Computed values

* CuAl (space group C2/m), Cu_Al–V_Al defect complex, β = 125°: GGA-PBEsol (remark: not checked against measurements; its lowest form is Cu vacancy plus 2 × Cu on Al's site) binding energy (positive if they attract) (Cu vacancy and 2 × Cu on Al's site) -0.09 eV
* gas-phase reaction HfCp2Cl2 + cyclo[OSiH2OSiH2] → Hf(OSiH2OSiH2Cl)Cp2Cl, second reactant: a molecular model of a siloxane ring of two Si; surface modeled: silica: r2SCAN-D4//ωB97X-D3(BJ) (remark: not checked against measurements) activation enthalpy at 298 K (from separated reactants, singlet path) -17.5 kJ/mol
* Si(100)-2×1 fully covered by Cl-Si-Si-Cl dimers, one impact of a neutral 35 eV Ar atom, incident along the normal, aimed at a point 0.1 Å from the highest atom, which is Cl, on a line that passes 0.10 Å from Cl 1.9 Å above the top and 0.67 Å from Si at the top, slab at 0 K, depths below the host's highest atom, negative above it: r2SCAN molecular dynamics (remark: one trajectory, not a mean) kinetic energy of the projectile (at 1 fs) 35.01 eV, kinetic energy of the projectile (at 6 fs) 34.94 eV, kinetic energy of the projectile (at 11 fs) 33.93 eV, kinetic energy of the projectile (at 16.2 fs) 27.07 eV, kinetic energy of the projectile (at 21.4 fs) 9.45 eV, kinetic energy of the projectile (at 26 fs) 0.90 eV
* interstitial H near the interface of amorphous Al2O3 on amorphous InGa3Zn2O8, 1.9 Å into the amorphous Al2O3 from interface 1, bonded to 1 O at charge +1, bonded to 1 Ga at charge -1, Fermi level at the VBM of amorphous InGa3Zn2O8, against H2 molecules: HISS (remark: one site in one model; not checked against measurements) formation energy (charge +1) -3.62 eV
* amorphous InGaZnO4 (cooled at 270 K/ps), Zn atom (neighbours O at 1.87, 1.98, 2.04 and 2.31 Å; nearest metal Zn at 2.77 Å; 2.53 Å from the defect) at interstitial H (charge +1; as a hydroxyl; nearest metals Ga at 2.3 Å, Zn at 2.5 Å, Zn at 2.6 Å, Ga at 2.6 Å and Zn at 2.8 Å): r²SCAN (remark: such values missed their lab check; a learned potential made the glass; includes a lasting rearrangement of the glass) quadrupole coupling C_Q of ⁶⁷Zn 32.0 MHz, field-gradient asymmetry η 0.84
* non-crystalline Si₃N₄ with 4.3 surface NH₂ and 4.3 surface NH per square nanometer, reaction [C5H7O2]* + Ru(EtCp)(dmpd) → dmpd* + [C5H7O2]Ru(EtCp) (Ru(EtCp)(dmpd) = (2,4-dimethylpentadienyl)(ethylcyclopentadienyl)ruthenium) at a full inhibitor layer of acetylacetone (enol) (bound by Hacac + NH2* → C5H7O2* + NH3; 3.4 per nm²), lateral cell area: 1.16 nm²: rev-vdW-DF2//r2SCAN+rVV10 (remark: not checked against measurements; a structure isn't fully relaxed; from a constrained structure, not a true saddle; its edge-sharing tetrahedra may be unusually reactive; one patch of a glass that a learned potential made; the slab has a lower form) transition-state energy (relative to the separated reactants) 7.49 eV, activation barrier (from the adsorbed state) 8.14 eV
* RuAl (space group Pm-3m), free-standing 0.75 nm thick (100) film, 5 atomic layers, both faces Al-terminated, with 5.6 Cl atoms/nm² adsorbed in an ordered layer on the top face: r²SCAN height of Cl above the film's highest atom 2.15 Å, shortest distance from adsorbed Cl to Al 2.15 Å
* amorphous multicomponent oxide with In, Ga and Zn cations in a mole ratio of 4:1:1, O vacancy holding one H (charge 0; as H on metal; the missing O was bonded to 3 In and 1 Zn; nearest metals In at 1.9 Å, Ga at 1.9 Å, In at 2.5 Å, In at 3.0 Å and Zn at 3.0 Å): r²SCAN (remark: not checked against measurements; a learned potential made the glass; the structure isn't a minimum in HSE06; it may ionize in a larger cell; this form is never the stable one in HSE06) standard deviation of the whole ESR pattern from In, Ga and H hyperfine splittings 134.3 mT, standard deviation of the whole ESR pattern from In, Ga and H hyperfine splittings (without the nucleus that adds most) 46.7 mT, participation ratio of the spin (as a share of a cell of about 170 atoms) 0.053
* TiN(100) (clean surface), reaction SiMe2(nBu)(NMe2) → C8H20NSi* + H* (by C-H scission, on the surface's metal atoms; SiMe2(nBu)(NMe2) = butyl(dimethylamino)dimethylsilane), lateral cell area: 1.16 nm²: optB88-vdW//r2SCAN+rVV10 (remark: not checked against measurements) reaction energy (from the separated reactants to the adsorbed products) -1.20 eV
* As in place of one Ir atom 4.4 Å below the Ir(111) surface: RPBE on rescaled rev-vdW-DF2 geometries (remark: the same calculation in rev-vdW-DF2 missed its lab check on pure metals) substitution energy (As taken from gaseous AsH3 minus 3/2 H2, Ir returned to solid Ir) 1.19 eV
* bare (1̄11) surface of monoclinic HfO₂, C atom (bonded to H, N and C; one of 2 alike) of intact adsorbed pyridine, adsorption density 0.76 nm⁻²: r2SCAN+rVV10 bond length C-H 1.09 Å, bond length C-N 1.34 Å, bond length C-C 1.39 Å, height above the adsorbate-free surface's top heavy atom 1.7 Å
* amorphous Al₂O₃ with a surface OH density of 7.2 nm⁻², surface O atom (bonded to H and Al, and to Nb of the adsorbate; 0.5 Å below the adsorbate-free surface's top heavy atom) beside intact adsorbed NbCl5, adsorption density 0.90 nm⁻²: r2SCAN on r2SCAN+rVV10 geometries (remark: one small patch, and a learned potential made the glass; the surface is metastable, as it has a lower form) Bader charge of O (ground state) -1.41 e, Bader charge of O (with the core hole, counting its charge) -0.90 e
* amorphous multicomponent oxide with In, Ga and Zn cations in a mole ratio of 1:3:6, O atom (neighbours Ga at 1.81 Å (which has 3 O), Zn at 1.87 Å (4 O), Zn at 1.91 Å (4 O); 2.89 Å from the defect) at an O vacancy (charge +1; the missing O was bonded to 2 Ga and 2 Zn; nearest metals Ga at 1.8 Å, Zn at 2.2 Å, Zn at 2.4 Å, Ga at 3.0 Å and Zn at 3.1 Å): HSE06 on r2SCAN geometries (remark: a learned potential made the glass; it may ionize in a larger cell; this form is never the stable one in HSE06) net s spin on the atom (in its PAW sphere) 0.008 electrons, net p spin on the atom (in its PAW sphere) 0.038 electrons
* the gas-phase dissociative electron attachment e⁻ + SiMe2(NCO) → SiMe2 + NCO⁻: PBE0-D3(BJ)//ωB97X-D3(BJ) (remark: not checked against measurements) thermochemical threshold energy at 0 K 0.84 eV
* clean tungsten (110) surface, reaction pyrrole → C4H4N* + H* (by C-H scission), lateral cell area: 1.13 nm²: r2SCAN+rVV10 (remark: not checked against measurements) reaction energy (from the separated reactants to the adsorbed products) -3.11 eV
* amorphous multicomponent oxide with In, Ga and Zn cations in a mole ratio of 5:1:6, In atom (bonded to 6 O; to 5 O without the defect; 3.45 Å from the defect) at interstitial H (charge -1; as a hydroxyl; nearest metals Zn at 2.3 Å, Zn at 2.4 Å, In at 2.7 Å, In at 2.7 Å and In at 3.1 Å): r²SCAN (remark: such values missed their lab check, which had only other elements; a learned potential made the glass; metals trap two of the electrons, and in HSE06 such forms are almost never as stable as charge +1; includes a lasting rearrangement of the glass) quadrupole coupling C_Q of ¹¹⁵In -331 MHz, field-gradient asymmetry η 0.58
* GaAs (space group F4̄3m), Mg_Ga substitutional defect in the Ga core of a 60° full dislocation, Burgers vector 1/2⟨110⟩, line along ⟨110⟩, glide plane (111), core structure: glide set, with a 5/7 ring and a single period, one defect per 16.0 Å of line: r²SCAN (remark: this method missed its lab check in Si; includes the potential of a charged line, which depends on the cell) binding energy to the dislocation (positive if they attract, Fermi level 0.16 eV above the valence band) 0.68 eV, binding energy to the dislocation (positive if they attract, Fermi level 0.72 eV above the valence band) 0.68 eV
* Sb single atom on defective free-standing 1H-MoS₂ monolayer with a four-atom vacancy (1 Mo + 3 neighbouring S) cut from the upper side: r2SCAN+rVV10 (remark: not checked against measurements; leaving the opening costs more) barrier to pass through the sheet from where it lands (from above) 1.13 eV, barrier to pass through the sheet from where it lands (from below) 1.00 eV
* methylated amorphous SiO₂ with 2.8 × 10¹⁴ Si-CH₃/cm² and 1.4 × 10¹⁴ OH/cm² (SiOCH model), reaction O-[C3H9Si]* + Ta(NtBu)(NMe2)3 → O-Ta(NtBu)(NMe2)2* + [C3H9Si]NMe2 (Ta(NtBu)(NMe2)3 = (tert-butylimido)tris(dimethylamido)tantalum) at a full inhibitor layer of (dimethylamino)trimethylsilane (bound by SiMe3(NMe2) + H* → SiC3H9* + C2H7N; 0.7 per nm²), lateral cell area: 1.45 nm²: rev-vdW-DF2//r2SCAN+rVV10 (remark: not checked against measurements; from a constrained structure, not a true saddle; one patch of a glass that a learned potential made; the slab may have a lower form) transition-state energy (relative to the separated reactants) 1.06 eV, activation barrier (from the adsorbed state) 1.92 eV
* wurtzite Al₀.₇₅Sc₀.₂₅N alloyed with Ga at 50% of the cation sites, stress-free, single Ga₂₄Sc₁₂Al₁₂N₄₈ special quasirandom structure, collective polarization reversal through the hexagonal-BN-like intermediate: DFT-LDA spontaneous polarization (half the charge switched along c) 122.9 μC/cm²
* splitting of CH₃NH* into co-products CH₃* and NH* on the (0001) face of cobalt: rev-vdW-DF2 C-N distance in the transition state (breaking bond) 1.92 Å, magnitude of the transition state's imaginary frequency (rigid slab) 575 cm-1, net Bader charge on the adsorbate in the transition state -0.55 e, zero-point correction to the forward barrier -0.11 eV
* atomic O adsorbed on Ru(0001) precovered with 2.9 tmm per nm², 1.02 nm² cell, tmm: trimethylenemethane: r2SCAN+rVV10//rev-vdW-DF2 (remark: the same calculation in rev-vdW-DF2 missed its lab check on clean surfaces) formation energy (against H2O(g) and H2(g)) -0.52 eV, change in adsorption energy from the clean surface (positive if weaker) 0.20 eV
* SrTiO₃ (perovskite, 4 f.u. cell, 1 Hf in place of Ti), +1% biaxially strained (001) layer, P1 symmetry, pseudocubic setting with a ≤ b, single domain, fixed cell at 0 K: r2SCAN+rVV10 with PBEsol's Born charges and ε∞ (remark: this method missed its lab check; for one orientation of the dopants; the cell is polar, so this may be a frozen ferroelectric's response; omits the quantum motion that keeps real SrTiO3 non-polar) mean static permittivity 63.7, static permittivity normal to the film 58.1, static permittivity along a 63.8, static permittivity along b 69.1, static permittivity along c 58.1
* t-phase HfO₂ (P42/nmc) with 6.25% Al (cation-site basis) and 1.56% compensating O vacancies (O-site basis), epitaxial constraint: polar phase (111), biaxial strain 0%, orientation of lowest energy for this phase, 1 SQS, Hf₃₀Al₂O₆₃: HSE06 on r2SCAN+rVV10 geometries (remark: the same calculation in r2SCAN+rVV10 missed its lab check; the tetragonal cell is distorted, and is tetragonal only on average) energy relative to the polar Pca21 film 15.4 meV per formula unit
* wurtzite Ga₀.₇₅Sc₀.₂₅N alloyed with Gd at 12.5% of the cation sites, zero external stress, random alloy modelled by one Ga₃₀Sc₁₂Gd₆N₄₈ SQS: GGA-PBEsol (remark: not checked against measurements) lattice constant a 3.365 Å, lattice constant c 5.204 Å
* gaseous C2F3, name: trifluorovinyl radical: CCSD(T)//ωB97X-D3(BJ) (remark: not checked against measurements) vertical ionization energy 10.68 eV, vertical electron affinity 1.56 eV, anion vertical detachment energy 3.03 eV
* Si-terminated MoSi₂(101̄1) slab (hexagonal bulk structure) with CH₃Cl adsorbed: rev-vdW-DF2 longest C-H bond length within the adsorbate 1.10 Å, C-Cl bond length within the adsorbate 1.80 Å
* gas-phase reaction TeH(SH) → TeH + SH: ωB97M(2)//PBE0-D3(BJ) (remark: not checked against measurements; spin-orbit coupling is treated only roughly) bond dissociation enthalpy at 298 K 212.8 kJ/mol
* gaseous RhH2F, name: fluorodihydridorhodium: ωB97M-V//ωB97X-D3(BJ) (remark: a species has a lower, rearranged form) change in the anion's energy on relaxing from the neutral's geometry -1.12 eV
* the gas-phase reaction AsCl2(NCO) → AsCl2 + NCO: a collision-limit estimate on ωB97M(2)//PBE0-D3(BJ) (remark: not checked against measurements) log10 of an upper bound on the high-pressure rate constant in s⁻¹ (200 °C) -17.3, log10 of an upper bound on the high-pressure rate constant in s⁻¹ (300 °C) -11.1, log10 of an upper bound on the high-pressure rate constant in s⁻¹ (400 °C) -6.7
* the reaction Al(CH3CH(CH2)CH3)2(acac)* → Al(CH3CH(CH2)CH3)(acac)* + CH3CH(CH2)CH3* on Al/Ir-terminated IrAl(110), acac: acetylacetonate: RPBE//rev-vdW-DF2 (remark: DFT didn't follow the whole path) energy of the transition state relative to the gas-phase reactant 1.48 eV
* alpha-Sb₂Te₃, I_Te, Wyckoff position 6c, coordinated by 3 Sb at an average distance of 3.00 Å: r2SCAN+rVV10 with HSE06 band edges (remark: a further charge may be stable; this method missed its lab check) highest stable charge 1 e, lowest stable charge 0.00 e